Calculated properties

PBEsol run on Hf2VC (P6_3/mmc, hexagonal) finished: ΔHf = -0.25 eV per atom
MACE-MPA-0 (machine-learned potential) run on NbRu3RhAl3 (Amm2, orthorhombic) finished: ΔHf = -0.72 eV per atom
vdW-DF3-opt2 run on HfSnSe2Te2 (P3m1, trigonal) finished: ΔHf = -0.65 eV per atom
PET-OMAD-S (machine-learned potential) run on ZnInAlSe3S (P1, triclinic) finished: ΔHf = -0.71 eV per atom
PBEsol run on Al2B4N5P (R3, rhombohedral) finished: average electron effective mass = 1.00 m0
PBEsol run on GaAl4P2N3 (C2, monoclinic) finished: volume = 13.8 Å^3/atom
HSE06 run on ordered In0.25Ga0.75As (Pm, monoclinic) finished: volume = 24.3 Å^3/atom
rVV10 run on LiReCl6 (C2/m) finished: ΔHf = -1.10 eV per atom
HSE06 run on CsAgTe (P6_3/mmc, hexagonal) finished: ΔHf = -0.79 eV per atom
PET-OMAD-S (machine-learned potential) run on Ni2In3 (P-3m1, trigonal), +2% biaxial strain in the (11-20) plane (remark: without LO-TO splitting) finished: highest Γ-point phonon frequency = 200 1/cm
PET-MAD-S 1.6 (machine-learned potential) run on ordered InP0.6As0.4 (R3m, rhombohedral) finished: lowest optical-branch frequency at the BZ center (negative for an imaginary mode) = 33.20 1/cm, κl,avg (300 K) = 29.45 W/m-K, 300 K lattice thermal conductivity (LTC) transverse to the c axis = 30.71 W/m-K, κL along the c axis at 300 K = 26.93 W/m-K, κl,avg (300 K, no isotope scattering) = 29.52 W/m-K
r²SCAN+SOC run on BaCd2AgSi (I4mm, tetragonal) finished: ΔHf = -0.30 eV per atom
PBEsol run on LiGaSSe (I2_12_12_1, orthorhombic) finished: lowest optical-branch frequency at the BZ center (negative for an imaginary mode) = 83.06 1/cm
PBEsol run on Cu2HgZrSe2Te2 (Fmm2, orthorhombic) finished: volume = 26.4 Å^3/atom
PET-OMat-S (machine-learned potential) run on KCoSe2 (R3m, rhombohedral) finished: polycrystalline shear modulus in the Voigt-Reuss-Hill approximation = 27.94 GPa, polycrystalline Young's modulus (Hill) = 70.59 GPa, elastic tensor component C11 = 99.96 GPa, elastic tensor component C12 = 35.85 GPa, elastic tensor component C13 = 24.40 GPa, elastic tensor component C33 = 81.85 GPa
LDA run on FeCd2Ag (P4/mmm, tetragonal), +2% biaxial strain in the (001) plane finished: density of electronic states g(E) within roughly 0.2 eV on either side of the Fermi level = 0.605 states/eV per atom, average vF = 4.912 10⁵ m/s, spin polarization near the Fermi level = -43.99 %, highest spin moment of any atom = 2.428 μ_B